[transition-state theory with Eckart tunneling on ωB97M-V//ωB97X-D3(BJ)] ligand redistribution Ga(CH3)3(g) + TiCl4(g) → Ga(CH3)2Cl(g) + Ti(CH3)Cl3(g) (remark: not checked against measurements; a lower saddle may exist): log10 of the rate constant in cm³ molecule⁻¹ s⁻¹ (100 °C, high-pressure limit) = -17.6, log10 of the rate constant in cm³ molecule⁻¹ s⁻¹ (200 °C, high-pressure limit) = -17.2, log10 of the rate constant in cm³ molecule⁻¹ s⁻¹ (300 °C, high-pressure limit) = -16.8, log10 of the rate constant in cm³ molecule⁻¹ s⁻¹ (400 °C, high-pressure limit) = -16.6
[transition-state theory with Eckart tunneling on PBE0-D3(BJ)//ωB97X-D3(BJ)] the gas-phase reaction Si(CH3)3(NHSi(CH3)3) + SiH3NHSiH3 → Si(CH3)3(N(SiH3)2) + Si(CH3)3(NH2), second reactant: a molecular model of an imide bridge; surface modeled: silicon nitride (remark: not checked against measurements): log10 of the rate constant in cm³ molecule⁻¹ s⁻¹ (100 °C, high-pressure limit) = -35.7, log10 of the rate constant in cm³ molecule⁻¹ s⁻¹ (200 °C, high-pressure limit) = -31.8, log10 of the rate constant in cm³ molecule⁻¹ s⁻¹ (300 °C, high-pressure limit) = -29.2, log10 of the rate constant in cm³ molecule⁻¹ s⁻¹ (400 °C, high-pressure limit) = -27.4
[transition-state theory with Eckart tunneling on PW6B95-D3(BJ)//ωB97X-D3(BJ)] gas-phase protolysis Cu(acac)2 + N2H4 → Cu(NH2NH)(acac) + Hacac, Hacac: acetylacetone (enol), acac: acetylacetonate (remark: the same calculation in ωB97M-V missed its lab check on rates): log10 of the rate constant in cm³ molecule⁻¹ s⁻¹ (100 °C, high-pressure limit) = -22.1, log10 of the rate constant in cm³ molecule⁻¹ s⁻¹ (200 °C, high-pressure limit) = -20.4, log10 of the rate constant in cm³ molecule⁻¹ s⁻¹ (300 °C, high-pressure limit) = -19.2, log10 of the rate constant in cm³ molecule⁻¹ s⁻¹ (400 °C, high-pressure limit) = -18.4
[transition-state theory with Eckart tunneling on r2SCAN-D4//ωB97X-D3(BJ)] the gas-phase silylation Ir(acac)(CO)2 + SiHCl3 → Ir(SiCl3)(CO)2 + Hacac, Hacac: acetylacetone (enol), acac: acetylacetonate (remark: not checked against measurements): log10 of the rate constant in cm³ molecule⁻¹ s⁻¹ (100 °C, high-pressure limit) = -26.6, log10 of the rate constant in cm³ molecule⁻¹ s⁻¹ (200 °C, high-pressure limit) = -24.1, log10 of the rate constant in cm³ molecule⁻¹ s⁻¹ (300 °C, high-pressure limit) = -22.4, log10 of the rate constant in cm³ molecule⁻¹ s⁻¹ (400 °C, high-pressure limit) = -21.2